DFT results

Formula	Symmetry	Theory	Modulus of rigidity [GPa]	Young's modulus E [GPa]
C8P4N12S8	P-1, triclinic	r2SCAN+rVV10	4	12
RbLaF4	R-3m	r2SCAN+U	23	59
In3CuP2Te2	P-4m2, tetragonal	r2SCAN+rVV10	27	70
V7RbO16	P1, triclinic	r²SCAN	16	40
Sc2NH2F5	C2, monoclinic	r²SCAN	28	62
Ti3AlN4	Pm-3m, cubic	r²SCAN	200	487
Hf3Pd2CuInSn2	P3m1	r²SCAN	66	169
Ru3Mn	P63/mmc, hexagonal	r²SCAN	133	335
Hf3C2S	P63/mmc	r²SCAN	145	349
Ni9Mg2O13	Cm, monoclinic	r²SCAN	74	196
cuprous telluride	C2/m, monoclinic	r²SCAN	16	39
Pr2O2Te	I4/mmm	r²SCAN	37	96
HfAlKSiN4	P21/m, monoclinic	r2SCAN+rVV10	105	258
ZrThSc3CN4	C2/m, monoclinic	r²SCAN	113	279
Pd2Ca2Sb	Immm, orthorhombic	r²SCAN	30	80
Se2S6	Fddd	r2SCAN+rVV10	8	19